First-principles data

| compound | symmetry | system | measured | functional | theoretical energy band gap [eV] |
|---|---|---|---|---|---|
| Cs$_{2}$In$_{2}$As$_{2}$S | - | film, in (110) orientation,, roughly 12 angstroms thick, using the ordered phase's crystallographic axes, outermost cesium atoms replaced by thallium | - | HSE12 | 2.19 |
| MgI$_{2}$ | R$\bar{3}$m | 2D sheet, thickness of 2 layers | - | HSE06+D3 | 4.55 |
| marcasite-type PtBi$_{2}$ | - | (010) surface plane, 10.2 Å thick layer | bulk PtBi2 (phase not stated): band gap = 0 eV (a metal, no gap) | DFT (PBEsol) | 0.00 |
| AuAg$_{3}$In$_{8}$ | Pm$\bar{3}$m | (111) surface plane, 11.4 Å thick layer | - | HISS | 0.00 |
| La$_{2}$Ru$_{2}$Al | Immm | (100) surface plane, 8.0 Å thick layer | - | MVS | 0.00 |
| Ca$_{2}$Sn$_{2}$AsP | - | film, in (110) orientation,, roughly 12 angstroms thick | - | hybrid DFT (HSE06) | 0.00 |
| KPbBi | P63mc | (10-10) surface, 4.0 Å film | - | DFT (r2SCAN) | 0.31 |
| Ru3PtNi2 | Pmma | (100) surface, 5.6 Å film | - | hybrid DFT (HSE06) | 0.00 |
| B5P2AsSb2 | C2 | - | - | DFT (PBEsol) | 0.98 |
| AgAlSeS | I2$_{1}$2$_{1}$2$_{1}$ | - | - | DFT (PBEsol) | 1.45 |
| ZrNbN | P4/nmm | (110) surface, 9.3 Å film | - | DFT (r2SCAN) | 0.00 |
| BaUTe4 | C2/m | - | - | PBEsol+SOC | 0.00 |
| CsRbTe | P4/nmm | - | - | evGW0@r2SCAN | 3.28 |
| BiSb$_{3}$S$_{6}$ | P2$_{1}$/m | - | - | DFT (r2SCAN) | 0.84 |
| Ti$_{3}$Ru$_{4}$Al | - | film, in (100) orientation,, approx. thickness: 9 Å, orientation: {110} (parent cubic basis), substitution: Ag for outermost Al | - | hybrid DFT (HSE06) | 0.00 |
| Sc$_{4}$IrCuAuIn | P2/m | - | - | hybrid DFT (HSE06) | 0.00 |